Computed values

[r²SCAN+rVV10] AmCs2S3 (C2/m): size of the spin moment per americium atom with spin-orbit interaction included = 5.30 μB, size of the spin moment per sulfur atom with spin-orbit interaction included = 0.21 μB
[r2SCAN meta-GGA] Ru2RaXe5F22 (Fmmm): size of the spin moment per ruthenium atom with spin-orbit interaction included = 1.61 μB, total spin magnetic moment with spin-orbit coupling = 5.98 μB per formula unit
[r2SCAN meta-GGA] Li3Pa2PuSe6 (C2/m): size of the spin moment per protactinium atom with spin-orbit interaction included = 1.09 μB, size of the spin moment per plutonium atom with spin-orbit interaction included = 4.91 μB
[r2SCAN meta-GGA] Mn3WV4 (P4/mmm): size of the spin moment per manganese atom with spin-orbit interaction included = 2.70 μB
[r2SCAN meta-GGA] PtRhCoV (Pmmm): size of the spin moment per vanadium atom with spin-orbit interaction included = 1.40 μB, size of the spin moment per cobalt atom with spin-orbit interaction included = 1.89 μB, size of the spin moment per rhodium atom with spin-orbit interaction included = 0.44 μB, total spin magnetic moment with spin-orbit coupling = 0.77 μB per formula unit
[r2SCAN meta-GGA] TcCrPbO6 (P312): size of the spin moment per chromium atom with spin-orbit interaction included = 2.06 μB, size of the spin moment per technetium atom with spin-orbit interaction included = 0.42 μB, total spin magnetic moment with spin-orbit coupling = 3.00 μB per formula unit
[r2SCAN meta-GGA] Gd2Pb2O7 (Fd-3m): size of the spin moment per gadolinium atom with spin-orbit interaction included = 6.85 μB
[r²SCAN+U+rVV10] CuTlBr5 (C2/c): size of the spin moment per copper atom with spin-orbit interaction included = 0.33 μB